Simulation summary

Task: estimate the rev-vdW-DF2 result for a sheet of Hf2ZrTiSe8 (P2) (1 layer).
Answer: theoretical band gap 0.15 eV

Task: estimate the SevenNet-l3i5+D3(BJ) (machine-learned potential) result for As substituting for B in chalcopyrite CuBS$_{2}$ (1 out of 10).
Answer: substitution energy 1.68 eV

Q: What does M11-L give for BaYAs (I4/mmm)?
A: The density of states within about 0.4 eV of the Fermi level is 1.205 states/eV per atom.

Q: What does SevenNet-0 (machine-learned potential) give for Mg substituting for Zn (next to 1 Pd and 2 Zn) in Ba$_{3}$Pd$_{2}$Zn$_{4}$ (C2/m) (1 out of 12)?
A: The substitution energy is 0.29 eV.

Q: What does DFT (r2SCAN) give for SrNiGe3 (I4mm)?
A: The density of states within about 0.4 eV of the Fermi level is 0.326 states/eV per atom.

Q: What does MACE-MPA-0 (machine-learned potential) give for the (100) surface of WV2IrO8 (Imm2) (9.8 Å film)?
A: The surface energy is 0.94 J/m2.

Q: What does DFT (r2SCAN) give for a (100) film of Ag4Zn5 (about 8 Å thick ({110} on the underlying cubic axes), with Cu for the outermost Ag)?
A: The theoretical band gap is 0.00 eV.

Q: What does PET-MAD-S 1.6 (machine-learned potential) give for a (110) slab of Ir$_{3}$InAl$_{2}$ (P4/mmm) (film 4.2 angstroms in thickness)?
A: The surface energy is 2.01 J/m2.

Task: estimate the hybrid DFT (HSE06) result for the neutral Zn vacancy (site 6 of 7) in Zn$_{7}$S$_{5}$SeTe (R3m) (periodic cell with 42 atoms).
Answer: theoretical gap between filled and empty levels 0.000 eV

Q: What does PET-OMat-S (machine-learned potential) give for the (110) surface of Y5Pd4Ga (P4/mmm) (9.8 Å film)?
A: The surface energy is 0.89 J/m2.

Task: estimate the DFT (LDA) result for D024 ZrPt3 (P63/mmc).
Answer: density of states within about 0.4 eV of the Fermi level 0.210 states/eV per atom

Q: What does r2SCAN+rVV10 give for MoVW$_{2}$Se$_{8}$ (P2)?
A: The density of states within about 0.4 eV of the Fermi level is 0.354 states/eV per atom.

Q: What does HISS give for a sheet of TiTe (P4/nmm) (4 layers)?
A: The density of states within about 0.2 eV of the Fermi level is 0.391 states/eV per atom.

Task: estimate the hybrid DFT (HSE06) result for a (110) slab of CsH$_{2}$N (P2$_{1}$/m) (film 9.6 angstroms in thickness).
Answer: theoretical smallest direct gap 2.775 eV

Q: What does DFT (LDA) give for SrNiGa3 (I4mm) (remark: doubtful: it includes the strain energy of another functional's geometry)?
A: The formation energy is -0.47 eV/atom.

Q: What does DFT (r2SCAN) give for Si substituting for C in MgLa2CoC (P4/mmm) (1 in 6)?
A: The substitution energy is 0.28 eV.

Task: estimate the hybrid DFT (HSE06) result for a neutral Na-on-K antisite in K$_{2}$NaCoN$_{6}$O$_{12}$ (Fm$\bar{3}$) (periodic cell with 44 atoms).
Answer: theoretical widest gap near the Fermi level 4.416 eV and theoretical gap between filled and empty levels 4.416 eV

Task: estimate the hybrid DFT (HSE06) result for Pb4SnSe2Te3 (Imm2).
Answer: theoretical band gap 0.77 eV

Task: estimate the LDA+U result for Co$_{8}$P$_{8}$Te$_{5}$Se$_{3}$ (P1).
Answer: theoretical band gap 0.30 eV

Task: estimate the DFT (r2SCAN) result for Au substituting for Ta in calcium pyrotantalate (Fd$\bar{3}$m) (1 out of 8).
Answer: theoretical widest gap near the Fermi level 1.595 eV and theoretical gap between filled and empty levels 0.410 eV

Task: estimate the DFT (r2SCAN) result for the neutral Ga self-interstitial in InGaB$_{2}$P$_{4}$ (Amm2) (periodic cell with 32 atoms).
Answer: theoretical gap between filled and empty levels 0.000 eV

Q: What does DFT (PBEsol) give for the neutral C vacancy (site 5 of 5) in HfTi$_{3}$CrC$_{5}$ (R3m) (40-atom cell, chemical potentials of the pure elements)?
A: The formation energy is -0.40 eV.

Task: estimate the DFT (r2SCAN) result for MgVO3 (Cmcm).
Answer: electron effective mass 2.34 m_e

Q: What does DFT (PBEsol) give for TiNi$_{12}$Sb$_{3}$ (P4/mmm)?
A: The density of states within about 0.4 eV of the Fermi level is 0.669 states/eV per atom, the shear modulus (Hill average) is 79.80 GPa, the Young's modulus (Hill average) is 211.1 GPa, the elastic constant C11 is 291.0 GPa, the elastic constant C12 is 147.4 GPa and the elastic constant C13 is 158.4 GPa.

Task: estimate the DFT (r2SCAN) result for Ag substituting for Sb in chalcostibite copper antimony disulfide (1 out of 8).
Answer: lattice constant a 6.116 Å, lattice constant b 3.768 Å, lattice constant c 14.55 Å, mean distance from the doped site to its 3 nearest neighbours 2.480 Å and change in volume per atom -0.244 %

Q: What does HSE12s give for a (010) slab of triiron boride (Pnma) (film 16.3 angstroms in thickness)?
A: The theoretical band gap is 0.00 eV.

Task: estimate the hybrid DFT (HSE06) result for Fe substituting for Ir in SrIr$_{2}$Zn (R$\bar{3}$m) (1 out of 16).
Answer: density of states within about 0.4 eV of the Fermi level 0.373 states/eV per atom, spin polarisation near the Fermi level 4.93 %, net spin moment of the cell 1.526 μB and largest spin moment on one atom 3.089 μB

Q: What does hybrid DFT (HSE06) give for Ti$_{10}$Ga$_{3}$As$_{3}$ (P$\bar{6}$2m)?
A: The density of states within about 0.4 eV of the Fermi level is 0.439 states/eV per atom.

Task: estimate the DFT (LDA) result for a (100) slab of Hg$_{3}$STe$_{2}$ (Cmc2$_{1}$) (film 13.4 angstroms in thickness).
Answer: ionization potential 5.31 eV

Task: estimate the DFT (LDA) result for Mg$_{2}$CoZn$_{3}$ (R$\bar{3}$m).
Answer: density of states within about 0.4 eV of the Fermi level 0.463 states/eV per atom

Task: estimate the MACE-MPA-0 (machine-learned potential) result for a (100) slab of Au$_{3}$Cu (I4/mmm) (film 4.0 angstroms in thickness).
Answer: surface energy 0.92 J/m2

Q: What does HSE03 give for a (100) slab of MgZn$_{2}$Se$_{3}$ (I$\bar{4}$m2) (film 8.1 angstroms in thickness)?
A: The electron affinity is 3.49 eV.